First-principles data

compound & space group & system & method & remark & result \\
\hline
cubic aluminum antimonide (AlSb) & No. 216 & tensile axis ∥ [100], all other σ_ij = 0 & PBEsol & - & true stress at 1% elongation 0.55 GPa; true stress at 2.5% elongation 1.41 GPa; true stress at 5% elongation 2.94 GPa; true stress at 7.5% elongation 4.54 GPa; true stress at 10% elongation 6.21 GPa; true stress at 12.5% elongation 7.87 GPa \\
hexagonal zinc oxide (ZnO) & No. 186 & wurtzite-type, uniaxial deformation normal to (10-10) without Poisson relaxation & PBEsol & - & true stress at 16.4% elongation 24.7 GPa; true stress at 18% elongation 24.0 GPa; true stress at 21% elongation 10.4 GPa \\
cubic sodium chloride (NaCl) & No. 225 & tensile axis ∥ [100], all other σ_ij = 0 & r2SCAN & past the first instability in r2SCAN & true stress at 10.6% elongation 3.00 GPa; true stress at 11.2% elongation 3.06 GPa; true stress at 11.9% elongation 3.11 GPa; true stress at 12.5% elongation 3.15 GPa; true stress at 13.1% elongation 3.19 GPa; true stress at 13.8% elongation 3.19 GPa \\
titanium nitride (TiN) & No. 225 & periodically ordered alloy containing 1 Cu_Ti per 8 Ti lattice sites, electrically neutral R3m cell of Ti7CuN8, tensile test along [100], fully relaxed apart from the imposed strain & PBEsol & the cell distorts with no load, and only one orientation of that was followed & true stress at 10% elongation 21.1 GPa; true stress at 10.6% elongation 20.9 GPa; true stress at 11.2% elongation 19.2 GPa; true stress at 12.5% elongation 18.1 GPa \\
W & No. 229 & periodically ordered alloy containing 1 Mg_W per 16 W lattice sites, W15Mg (Pm-3m), neutral cell, [100] uniaxial tension with lateral and shear stresses relaxed & PBEsol & - & true stress at 1% elongation 3.68 GPa; true stress at 2.5% elongation 8.66 GPa; true stress at 5% elongation 15.7 GPa; true stress at 7.5% elongation 20.9 GPa; true stress at 10% elongation 24.1 GPa; true stress at 12.5% elongation 25.7 GPa \\
Mo & No. 229 & periodically ordered alloy containing 1 Te_Mo per 16 Mo lattice sites, Mo15Te (Pm-3m), neutral cell, [100] uniaxial tension with lateral and shear stresses relaxed & RPBE & - & true stress at 1% elongation 2.65 GPa; true stress at 2.5% elongation 6.30 GPa; true stress at 5% elongation 11.6 GPa; true stress at 7.5% elongation 16.0 GPa; true stress at 10% elongation 18.8 GPa; true stress at 12.5% elongation 20.1 GPa \\
Ru & No. 194 & periodically ordered alloy containing 1 Ti_Ru per 16 Ru lattice sites, electrically neutral P-6m2 cell of Ru15Ti, tensile test along [0001], fully relaxed apart from the imposed strain & r2SCAN & run without spin, though a magnetic state lies lower at the highest stress & true stress at 15% elongation 35.5 GPa \\
Cu & No. 225 & periodically ordered alloy containing 1 Mn_Cu per 16 Cu lattice sites, Cu15Mn (neutral, Im-3m), loaded in tension along [110] with the transverse and shear stresses relaxed & PBEsol & - & true stress at 1% elongation 1.45 GPa; true stress at 2.5% elongation 3.19 GPa; true stress at 5% elongation 4.95 GPa; true stress at 6.2% elongation 5.31 GPa; true stress at 7.5% elongation 5.39 GPa; true stress at 8.1% elongation 5.35 GPa \\
cubic indium arsenide (InAs) & No. 216 & tensile axis [111], superimposed isotropic tension held at 2 GPa, remaining stresses relaxed, with the hydrostatically expanded crystal as the stress and strain reference & RPBE & - & true stress at 1% elongation 0.68 GPa; true stress at 2.5% elongation 1.63 GPa; true stress at 5% elongation 3.05 GPa; true stress at 7.5% elongation 4.18 GPa; true stress at 10% elongation 4.90 GPa; true stress at 11.9% elongation 5.08 GPa \\
orthorhombic intermetallic Ag3Sn & No. 59 & D0a, b < c < a, uniaxial tension along [100], other stresses relaxed & r2SCAN & - & true stress at 1% elongation 0.66 GPa; true stress at 2.5% elongation 1.45 GPa; true stress at 5% elongation 2.26 GPa; true stress at 7.5% elongation 2.56 GPa; true stress at 8.8% elongation 2.70 GPa; true stress at 9.3% elongation 2.75 GPa \\
hexagonal chromium silicide (CrSi2) & No. 180 & C40, tension ∥ [2-1-10], all other σ_ij = 0 & PBEsol & - & true stress at 15% elongation 32.1 GPa; true stress at 17.5% elongation 32.5 GPa; true stress at 20% elongation 31.8 GPa \\
tetragonal titanium nitride (Ti2N) & No. 136 & anti-rutile-type structure, in tension along [100], other stresses relaxed & RPBE & - & true stress at 1% elongation 1.62 GPa; true stress at 2.5% elongation 4.13 GPa; true stress at 5% elongation 8.34 GPa; true stress at 7.5% elongation 12.4 GPa; true stress at 10% elongation 16.0 GPa; true stress at 12.5% elongation 19.0 GPa \\
cubic intermetallic Al3Sc & No. 221 & L1_2 structure, at 2 GPa hydrostatic tension, uniaxial tension along [111], other stresses relaxed, stress and strain measured from the hydrostatically stretched state & RPBE & - & true stress at 1% elongation 1.43 GPa; true stress at 2.5% elongation 3.33 GPa; true stress at 5% elongation 5.91 GPa; true stress at 7.5% elongation 7.90 GPa; true stress at 10% elongation 9.44 GPa; true stress at 12.5% elongation 10.5 GPa \\
cubic intermetallic NiAl & No. 221 & tensile axis ∥ [210], all other σ_ij = 0 & r2SCAN & past the first instability in r2SCAN & true stress at 30% elongation 23.4 GPa; true stress at 32.5% elongation 24.7 GPa; true stress at 35% elongation 25.7 GPa; true stress at 37.5% elongation 26.1 GPa; true stress at 40% elongation 26.2 GPa; true stress at 42.5% elongation 25.9 GPa \\
tetragonal SiO2 & No. 92 & tetragonal α-cristobalite, [100] tension, other five stress components relaxed & r2SCAN & - & true stress at 17.5% elongation 20.1 GPa; true stress at 20% elongation 24.2 GPa; true stress at 22.5% elongation 28.4 GPa; true stress at 25% elongation 32.5 GPa; true stress at 27.5% elongation 36.6 GPa; true stress at 30% elongation 40.6 GPa \\
cubic niobium nitride (NbN) & No. 225 & uniaxial tension along [111] superimposed on a constant hydrostatic pressure of 4 GPa, other stress components relaxed, stress and strain relative to the hydrostatic state & r2SCAN & in r2SCAN the structure is unstable, or nearly so, even before it's strained & true stress at 60% elongation 103.8 GPa \\